DFT results

PET-OMAD-S (machine-learned potential) predicts that Mg₂Ge₂PN₃ (C2) has a VRH shear modulus G of 56.19 GPa, an E_VRH of 145.1 GPa, a highest Γ-point phonon frequency of the simulation cell of 670.9 cm⁻¹, an enthalpy of mixing ΔH_mix from the I-42d end members MgGeP₂ and MgGeN₂ of 121.4 meV atom⁻¹, an isotropic Poisson ratio (VRH) of 0.291 and a longitudinal sound speed in the polycrystalline material of 6.892 km/s.
HSE06+D3 gives Sb2Te3 (P-3m1) a calculated direct gap E_g,dir of 0.629 eV.
SG4 gives NbIrZn (P-62m) a volume per atom of 15.0 Å^3/atom.
rVV10 predicts that Hf2Zr2S3Se5 (P3m1) (-1.5% biaxial strain in the (0001) plane) has a min. optical phonon freq. at Γ (imag. as negative) of 15.76 cm⁻¹.
r²SCAN gives CoNi₂Si₃P₆ (C2) a ρ_calc of 3.714 g/cm^3, an average nearest-neighbour interatomic distance of 2.187 Å, a lattice constant a of 11.90 Å, a lattice constant b of 4.951 Å, a unit-cell edge length c of 7.348 Å and a β angle of the conventional unit cell of 112.8 °.
r2SCAN-L gives B11 TiCu (+3% equibiaxial strain in (110), other strain components zero) a near-Fermi-level density of states (DOS, window half-width ≈ 0.2 eV) of 0.653 states/eV per atom, an avg. Fermi velocity v_F of 3.575 10⁵ m/s, an E_strain of 23.36 meV atom⁻¹ and a mean in-plane stress (negative in compression) of 8.480 GPa.
r²SCAN predicts that CuAgGa₂Se₄ (I-4) has a ρ_calc of 5.577 g/cm^3, an average nearest-neighbour interatomic distance of 2.451 Å, a lattice constant a of 5.785 Å, a unit-cell edge length c of 11.15 Å, a Cu–neighbour distance averaged over the 4 closest atoms of 2.433 Å and an Ag–neighbour distance averaged over the 4 closest atoms of 2.614 Å.
vdW-DF3-opt2 predicts that ZrPt2Cu (I4/mmm) (on the lattice of TiPt2Cu) has a calculated bandgap energy of 0.00 eV.
r²SCAN predicts that HgZnCdSe₃ (Cc) (remark: without LO-TO splitting) has a maximum zone-center phonon frequency (no LO-TO splitting) of 207 cm⁻¹.
HSE12s gives Rb₂NaCaF₆ (Fm-3m) (at 6 GPa) a min. optical phonon freq. at Γ (imag. as negative) of -52.81 cm⁻¹.
r²SCAN predicts that PtS (P42/mmc) (at 9 GPa) has a calculated bandgap energy of 0.79 eV. As measured, PtS (tetragonal, B17, P42/mmc) at ambient pressure has an optical gap of 0.8 eV (polycrystal).
r2SCAN+D3(BJ) predicts that NaH₄WNS₄ (I-4) has a formation energy of -0.65 eV per atom.
GGA-PBEsol gives Mg4CdZnO6 (P-3m1) (-0.8% uniaxial strain along [0001]) a min. optical phonon freq. at Γ (imag. as negative) of 74.71 cm⁻¹ and a lattice thermal conductivity perpendicular to the c axis at 300 K of 10.50 W/m-K.
r²SCAN gives TiTaRu₄Al₂ (P4/mmm) an electrical resistivity at 300 K of 21.6 micro-ohm cm.
r2SCAN+D3(BJ) predicts that Ba3Lu4O9 (R32) has an effective mass of electrons of 0.59 m0.
r²SCAN gives La₂Ge₂Se (R-3m) (at 4 GPa) a volumetric change of -5.271 %.
GGA-PBEsol gives Cd4HgS4Se (R3m) (remark: doubtful: the gap is so narrow that the bands may be crossed or inverted) a calculated direct gap E_g,dir of 0.096 eV.
r2SCAN+rVV10 gives CaB₂ZrO₆ (R-3c) a formation energy of -3.20 eV per atom.
RPA@r2SCAN predicts that Ru₃PdAl₄ (Im-3m) has an enthalpy of mixing ΔH_mix from the Pm-3m end members PdAl and RuAl of -48.90 meV atom⁻¹.
GGA-PBEsol predicts that scandium oxysulfide (P-3m1) (under biaxial strain of -1.5% in the (0001) plane) has a calculated direct gap E_g,dir of 2.828 eV.
GGA-PBEsol predicts that silica (C2) (uniaxial [100] strain of -0.75%) has a static dielectric constant of 3.5. Experiment gives unstrained SiO2 (amorphous, fused quartz) a static permittivity of 3.9 (at 1 MHz).
WC gives Rb2Zn2PAs (P-6m2) a direction-averaged hole mass m_h (harmonic mean) of 0.113 m0.
GGA-PBEsol gives Sr₆Sb₂AsBr₃ (C2/m) a bulk modulus B_0 of 26 GPa.
HSE gives BaBi₂ZrO₆ (R-3) a calculated direct gap E_g,dir of 4.060 eV.